We ran HSE06 ΔSCF on r²SCAN+rVV10 geometries on a surface Zr atom (bonded to 6 O, and to N of the adsorbate; 1.5 Å below the adsorbate-free surface's top heavy atom; one of 2 alike) beside the adsorbed product of the step O-H* + Zr(NEtMe)4 → O-Zr(NEtMe)3* + HNEtMe on monoclinic ZrO2(-111) hydroxylated to 4.5 bridged OH groups/nm² (adsorbate coverage of 0.75 per nm²) (remark: its lab check passed, but had no case like this; its calibration, in a metal, may not carry over; the product may have lower forms; less sure for a transition metal in a compound) and found that its Zr 3d5/2 XPS peak position on a binding-energy scale zeroed at the adsorbate-free surface's vacuum level and calibrated with one measured line is 186.12 eV.

When a Zn atom (bonded to 4 O; 2.39 Å from the defect) at interstitial H (charge -1; as a hydroxyl; nearest metals Zn at 2.3 Å, Zn at 2.3 Å, Zn at 2.4 Å, Zn at 2.5 Å and Zn at 2.7 Å) in a-In-Zn-O (cation ratio In:Zn = 1:3) is calculated with HSE06 on r²SCAN geometries (remark: such values missed their lab check; a learned potential made the glass; it may ionize in a larger cell; metals trap two of the electrons, and in HSE06 such forms are almost never as stable as charge +1; includes a lasting rearrangement of the glass), the ⁶⁷Zn C_Q is 15.6 MHz.

When P on O's site in monoclinic HfO2 (space group P21/c) (on the O site with 4 Hf neighbours at a mean 2.20 Å, net spin 0 μB at charge +3 and 1 μB at charge +2, in a metastable form at charge +2) is calculated with r2SCAN meta-GGA (remark: it has rearranged away from the named sites; one charge is never the lowest (negative U); such values missed their lab check), the Franck–Condon relaxation energy in charge state +3 after a vertical transition from charge state +2 is 1.10 eV, the Huang–Rhys factor in charge state +3, starting from the geometry of charge state +2 is 37, the ħω_eff, charge state q = +3, along the +3/+2 configuration coordinate is 25 meV and the ħω_eff, charge state q = +2, along the +3/+2 configuration coordinate is 25 meV.

When a C_i center in β-trisilicon tetranitride (total magnetization (μB): 2 for q = 0, 1 for q = -1) is calculated with r2SCAN meta-GGA (remark: such values missed their lab check), the Franck–Condon relaxation energy in charge state 0 after a vertical transition from charge state -1 is 1.39 eV, the Huang–Rhys factor in charge state 0, starting from the geometry of charge state -1 is 30, the ħω_eff, charge state q = 0, along the 0/-1 configuration coordinate is 42 meV, the Franck–Condon relaxation energy in charge state -1 after a vertical transition from charge state 0 is 1.31 eV, the Huang–Rhys factor in charge state -1, starting from the geometry of charge state 0 is 21 and the ħω_eff, charge state q = -1, along the 0/-1 configuration coordinate is 57 meV.